1. V2H (C2/m): DFT (PBEsol) room-temperature resistivity 19.7 uOhm cm
2. NbTiAl (Imma), on the lattice of NbVAl: HSE06 hybrid DFT computed energy band gap 0.00 eV
3. Ta2Se3 (P21/m), -2% biaxial strain in the (010) plane: DFT (PBEsol) (remark: without LO-TO splitting) maximum zone-center phonon frequency (no LO-TO splitting) 289 1/cm
4. Al2CuPtTi2 (No. 187): r2SCAN meta-GGA bulk resistivity × MFP, c direction 4.802 10⁻¹⁶ Ω m²
5. RbAuC2 (P4/mmm), -4.5% uniaxial strain along [001]: PET-OMat-S+D3(BJ) (machine-learned potential) atomic volume 25.1 A^3/atom
6. KNaSe (No. 129): vdW-DF-cx enthalpy of formation -1.03 eV/atom
7. InAlAsBi (No. 17): r2SCAN meta-GGA enthalpy of formation -0.21 eV/atom
8. Al2Ni4ZrY (No. 187): DFT (PBEsol) atomic volume 15.1 A^3/atom